Computed values

Crystal	Space group	System	expt.	Functional	Remark	Result
MgZn2O3	P63mc	+3% biaxial strain in the (10-10) plane, other dimensions held	-	DFT (PBE)	-	directionally averaged hole effective mass (harmonic mean) 0.902 m_0; strain energy 17.40 meV/atom; ⟨σ_∥⟩ (tension positive) 7.345 GPa
Hf3CaSr2O9	P4/mmm	-	-	r2SCAN meta-GGA	doubtful	directionally averaged hole effective mass (harmonic mean) 1.325 m_0
B1 ZnO	-	-0.8% equibiaxial strain in (001)	unstrained ZnO (wurtzite, P63mc): hole mass = 0.59 m_e (single value)	GLLB-SC	doubtful	directionally averaged hole effective mass (harmonic mean) 0.866 m_0
NbLaO4	P-4m2	-	-	DFT (PBEsol)	doubtful	directionally averaged hole effective mass (harmonic mean) 7.862 m_0
NbInPb2O6	Amm2	under biaxial strain of +2% in the (100) plane, other dimensions fixed	-	DFT (PBE)	-	directionally averaged hole effective mass (harmonic mean) 0.842 m_0; strain energy 4.288 meV/atom; ⟨σ_∥⟩ (tension positive) 2.445 GPa
BiSbTe3	-	free-standing 2D crystal, isotropic in-plane strain of -1.5%	-	PBE+D3(BJ)	-	directionally averaged hole effective mass (harmonic mean) 0.237 m_0
MnMgSSe	Pmm2	-	-	TPSS	not the ground state	directionally averaged hole effective mass (harmonic mean) 0.481 m_0; maximum local spin moment 4.363 μB
TiZrPb2O6	Pmm2	-	PbZr0.5Ti0.5O3 (alloy): shear modulus = 30 GPa (ceramic, sample possibly porous)	BLYP	doubtful: it relaxed to a cell whose proportions differ from the given one's by over 8%	directionally averaged hole effective mass (harmonic mean) 0.666 m_0; shear modulus (VRH average) 26.97 GPa; E_Hill 69.86 GPa; Poisson's ratio ν_H in the Hill approximation 0.295; polycrystalline longitudinal elastic wave velocity v_l 3.658 km/s
BaPbHf2O6	P4/mmm	-2% biaxial strain in the (001) plane	-	DFT (PBE)	doubtful	directionally averaged hole effective mass (harmonic mean) 1.461 m_0
NbTaY2O8	C2	-1.5% equibiaxial strain in (100)	-	DFT (PBEsol)	doubtful	directionally averaged hole effective mass (harmonic mean) 1.944 m_0
InAlO3	R3m	-	-	DFT-LDA	doubtful	directionally averaged hole effective mass (harmonic mean) 1.498 m_0
WMoS4	-	sheet	-	GFN1-xTB (tight binding)	-	directionally averaged hole effective mass (harmonic mean) 1.171 m_0
Zr2PbSrS6	Pmm2	-	-	r2SCAN meta-GGA	doubtful	directionally averaged hole effective mass (harmonic mean) 0.851 m_0
CdAlGaS4	I-4	-1% biaxial strain in the (110) plane	-	DFT (PBEsol)	-	directionally averaged hole effective mass (harmonic mean) 0.490 m_0; strain energy 1.287 meV/atom; ⟨σ_∥⟩ (tension positive) -0.839 GPa
NaBr2F	P4/mmm	-	-	DFT (PBEsol)	-	directionally averaged hole effective mass (harmonic mean) 1.124 m_0
GeTiO4	Cmmm	-	-	DFT (PBE)	-	directionally averaged hole effective mass (harmonic mean) 1.805 m_0
Ti2SnBaO6	Imm2	-	-	r2SCAN meta-GGA	-	directionally averaged hole effective mass (harmonic mean) 0.857 m_0
Ta2O5	Cm	+1.6% uniaxial strain along [001]	-	DFT (PBE)	-	directionally averaged hole effective mass (harmonic mean) 2.282 m_0; strain energy 2.741 meV/atom; tension-positive uniaxial stress 4.384 GPa
ordered Hf0.5Ti0.5O2	Pmmm	-	-	DFT-LDA	-	directionally averaged hole effective mass (harmonic mean) 2.099 m_0
γ-AlLiO2	-	-0.5% equibiaxial strain in (001)	-	DFT (PBEsol)	-	directionally averaged hole effective mass (harmonic mean) 2.485 m_0; strain energy 0.332 meV/atom; ⟨σ_∥⟩ (tension positive) -0.737 GPa
ordered Ga0.4Al0.6Sb	Cm	-4.5% equibiaxial strain in (001)	-	PBEsol+D3	-	directionally averaged hole effective mass (harmonic mean) 0.119 m_0
MgTiO3	I4/mcm	-	-	DFT-LDA	doubtful	directionally averaged hole effective mass (harmonic mean) 0.622 m_0
Rb2S3	Cmc21	-1% biaxial strain in the (100) plane	-	DFT-LDA	doubtful: the differences between the cells may be largely numerical noise or rounding	directionally averaged hole effective mass (harmonic mean) 3.015 m_0
GaYN2	Cm	-	-	DFT-LDA	-	directionally averaged hole effective mass (harmonic mean) 0.660 m_0
Ag2H6SeSO10	P1	lattice parameters set to Na2H6SeSO10 values	-	DFT (PBEsol)	doubtful	directionally averaged hole effective mass (harmonic mean) 3.635 m_0
CuCNO	R3m	-	-	PBE+D3	doubtful	directionally averaged hole effective mass (harmonic mean) 2.043 m_0
W2GaCuO8	P2	-	-	DFT (PBE)	doubtful	directionally averaged hole effective mass (harmonic mean) 3.280 m_0
In2Zn2CdO6	R3m	under biaxial strain of +1.6% in the (11-20) plane, other dimensions fixed	-	DFT (PBE)	-	directionally averaged hole effective mass (harmonic mean) 1.008 m_0
BaSrZr2O6	Imm2	-	-	r2SCAN meta-GGA	doubtful	directionally averaged hole effective mass (harmonic mean) 2.379 m_0
zinc-blende AlAs	F-43m	-	-	PBE+D3(BJ)	-	directionally averaged hole effective mass (harmonic mean) 0.241 m_0
B2NP	P-6m2	at 2 GPa	-	DFT-LDA	-	directionally averaged hole effective mass (harmonic mean) 0.073 m_0
TaLuO4	P-4m2	-	-	DFT-LDA	doubtful	directionally averaged hole effective mass (harmonic mean) 1.280 m_0